First-principles data

crystal & space group & case & theory & remark & result \\
\hline
TaWMo$_{2}$(010) surface & Imm2 & 4.5 Å thick & HISS & - & theoretical band gap 0.00 eV \\
Co$_{4}$PtNi & P6/mmm & - & r2SCAN & - & magnetization M 1.52 Bohr magnetons per atom \\
YSc$_{3}$In$_{3}$N$_{7}$ & Cm & neutral missing In atom (site 1 of 3), 42-site supercell & r2SCAN & doubtful: the moment doesn't fit the electron count, so bands are partly filled on this k-mesh & net spin magnetic moment per cell 2.852 μ_B; maximum spin magnetic moment on a single atom 0.432 μ_B \\
AuSb & R$\bar{3}$m & - & MVS & - & D(E) averaged from about 0.2 eV below to about 0.2 eV above E$_{F}$ 0.428 states/eV per atom; average v$_{F}$ 9.850 10⁵ m/s \\
orthorhombic EuCoO$_{3}$(100) surface & - & 10.6 Å thick & PBEsol & doubtful: the cells may be in different spin or electronic states, so their differences needn't come from the stated change & surface energy γ 1.03 J m-2 \\
Y$_{2}$C & - & (11$\bar{2}$0)-oriented film, ≈7 Å thick, Y → Sc substitution at the outermost Y sites & PBEsol & - & D(E) averaged from about 0.2 eV below to about 0.2 eV above E$_{F}$ 1.052 states/eV per atom \\
Ca$_{2}$MgCu$_{2}$ & P$\bar{3}$m1 & - & r²SCAN+rVV10 & - & D(E) averaged from about 0.4 eV below to about 0.4 eV above E$_{F}$ 0.632 states/eV per atom \\
ordered Sc$_{0.25}$In$_{0.125}$Al$_{0.625}$N & Pm & neutral missing N atom (site 5 of 8), 32 atoms per supercell, pure elements as reference & r2SCAN & - & formation energy 2.83 eV \\